First-principles data

At the r2SCAN molecular dynamics level, the recoil ejection of SiCl from the surface of Si(111), with one H on each top Si atom, then modified (added HCl: 0.9 per nm²) (kick along the outward normal to the group SiCl as a whole, which has 3 Si-Si bonds to the surface and whose Si lies 2.24 Å below the highest atom, 1.15 nm² cell at 0 K, one trajectory after a recoil of 9.623 eV) shows a largest displacement in the slab (as the SiCl comes clear) of 0.27 Å.

At the B2GP-PLYP-D3(BJ)//ωB97X-D3(BJ) level, the gas-phase dissociative electron attachment e⁻ + Pt(CO)2(PF3) → Pt(CO)2⁻ + PF3 (remark: not checked against measurements) shows a thermochemical threshold energy at 0 K of 0.21 eV.

At the r2SCAN+rVV10 level, the reaction [C2H3O2]* + Ta(NMe2)5 → NMe2* + [C2H3O2]Ta(NMe2)4 (Ta(NMe2)5 = pentakis(dimethylamido)tantalum) at a full inhibitor layer of acetic acid (bound by AcOH + OH* → C2H3O2* + H2O; 3.4 per nm²), less one molecule per cell, on amorphous SiO2 with 4.1 OH per nm² (1.45 nm² cell) (remark: an unconfirmed saddle; one patch of a glass that a learned potential made; the slab has a lower form) shows a reacting Ta-O distance at the transition state of 2.14 Å, a reacting N-Si distance at the transition state of 1.84 Å, a reacting Ta-N distance at the transition state of 2.44 Å and a reacting O-Si distance at the transition state of 2.43 Å.

According to LC-ωPBE-D3(BJ)/SMD//B3LYP-D4 with no outer waters, the aqueous equilibrium [SiO(OH)3]⁻ + C3H4O4 ⇌ [Si(C3H2O4)(OH)3]⁻ + H2O (ligand, in any protonation state: malonate) (remark: not checked against measurements, and ωB97M-V/SMD's mean absolute error on binding constants is 8.1 log units) has a log10 of the equilibrium constant at 25 °C of 6.7.

At the r2SCAN-D4/SMD//B3LYP-D4 level, the wet-etch reaction in which liquid water breaks the Si-Si bond of silicon modeled as a SiH(OH)2-SiH3 cluster (3 further explicit waters, in pure water, direct path with no adduct) (remark: this method missed its lab check) shows a Gibbs energy barrier at 25 °C (largest rise from the reactants or any minimum reached first) of 85.6 kJ/mol and a log10 of the Eyring rate per bond in s⁻¹ (25 °C, in pure water) of -2.2.

According to r²SCAN, an In atom (bonded to 5 O; 2.81 Å from the defect) at interstitial H (charge -1; as a hydroxyl; nearest metals Ga at 2.4 Å, Ga at 2.6 Å, Zn at 2.6 Å, In at 2.7 Å and In at 2.8 Å) in non-crystalline In–Ga–Zn oxide with [In]:[Ga]:[Zn] = 5:1:3 (remark: such values missed their lab check, which had only other elements; a learned potential made the glass; it may ionize in a larger cell; metals trap two of the electrons, and in HSE06 such forms are almost never as stable as charge +1; includes a lasting rearrangement of the glass) has a quadrupole coupling C_Q of ¹¹⁵In of -133 MHz and a field-gradient asymmetry η of 0.75.

At the r²SCAN level, an In atom (bonded to 4 O and 1 H; to 4 O without the defect; 1.97 Å from the defect) at an O vacancy holding two H (charge +2; as one H on metal and a hydroxyl; the missing O was bonded to 3 In and 1 Zn; nearest metals In at 1.9 Å, In at 2.3 Å, Zn at 2.6 Å, In at 2.8 Å and In at 3.4 Å) in amorphous In-Ga-Zn oxide (In:Ga:Zn = 10:1:1) (remark: such values missed their lab check, which had only other elements; a learned potential made the glass) shows a quadrupole coupling C_Q of ¹¹⁵In of -296 MHz and a field-gradient asymmetry η of 0.15.

According to HSE06 on r2SCAN geometries, an O atom (bonded to 2 In and 2 Zn at 1.98 to 2.18 Å) in a-InGaZnO4 model prepared by cooling at 270 K/ps (defect-free, quenched sample 7) (remark: such values missed their lab check; a learned potential made the glass) has a quadrupole coupling C_Q of ¹⁷O of 1.96 MHz.

At the r2SCAN+rVV10 level, a free-standing (101)-cut membrane of rutile-structured SnO2 (P42/mnm) comprising 6 cationic layers (in-plane lattice relaxed, with areas as cut, bare) (remark: not checked against measurements) shows a mean bond length in cation layer 1 (counted from the surface, mean of both faces) of 2.036 Å, a mean bond length in cation layer 2 (counted from the surface, mean of both faces) of 2.052 Å and a mean bond length in cation layer 3 (counted from the surface, mean of both faces) of 2.053 Å.

According to r²SCAN, an adsorbed Si atom on Pd/Si-terminated Pd2Si(0001) (Fe2P type) (ideal cut, lowest-energy termination) (remark: not checked against measurements; the crystal distorts easily, so it may depend on the cell) has an effective formation energy (against the bulk, stoichiometric crystal at 300 °C) of 0.59 eV.

According to transition-state theory on optB88-vdW//r2SCAN+rVV10, the reaction [CH2O]* + Mo(PhEt)2 → [CH2O]Mo(PhEt)* + PhEt (Mo(PhEt)2 = bis(ethylbenzene)molybdenum) at a full inhibitor layer of trimethoxy(propyl)silane (bound by Si(nPr)(OMe)3 → SiC5H13O2* + CH2O* + ½ H2; 2.0 per nm²) on bare (110) face of tungsten (1.48 nm² cell, gas at 10 Pa) (remark: not checked against measurements; from a constrained structure, not a true saddle; the true top may be higher; with estimated vibrations) has a log10 of the net rate per site in s⁻¹, ignoring competing reactions (150 °C) of -14.3, a log10 of the net rate per site in s⁻¹, ignoring competing reactions (250 °C) of -12.2 and a log10 of the net rate per site in s⁻¹, ignoring competing reactions (350 °C) of -10.7.

According to PBEsol, Zn/Nb-substituted SrTiO3 in the perovskite structure (1 Ti-site Zn and 2 Ti-site Nb per 4 f.u.) (lowest arrangement found, stress-free, space group P1, pseudocubic axes a ≤ b ≤ c) (remark: not checked against measurements; the cell is polar, so this may be a frozen ferroelectric's response; omits the quantum motion that keeps real SrTiO3 non-polar; includes local shifts around the defects) has an ionic polarization from formal charges of 12.9 μC/cm².

According to PBE0-D3(BJ)//ωB97X-D3(BJ), the bimolecular gas-phase addition step SiH4 + MoOF4 → MoH(SiH3O)F4 (remark: not checked against measurements) has a reaction enthalpy at 298 K of 44.3 kJ/mol.

At the r2SCAN+rVV10 level, the removal of one surface atom as SiF4(g) on initially bare CoSi2(111), ending in a Si-Co-Si trilayer, after adsorbing 8.2 F per nm² (1.10 nm² cell) (remark: not checked against measurements; an upper bound) shows a removal energy (at the easiest site found, with any ligands taken from the surface) of 2.67 eV.

At the ωB97M-V//ωB97X-D3(BJ) level, gaseous Se(NCO)2 (name: bis(isocyanato)selenium) shows a change in the cation's energy on relaxing from the neutral's geometry of -0.47 eV and a change in the anion's energy on relaxing from the neutral's geometry of -2.09 eV.

At the rev-vdW-DF2 level, the reaction CH3CH(CH3)NCHCO* → CH3CH(CH3)NCH* + CO* on Ni(111) (remark: not checked against measurements) shows a reaction energy (each species adsorbed separately) of -0.95 eV.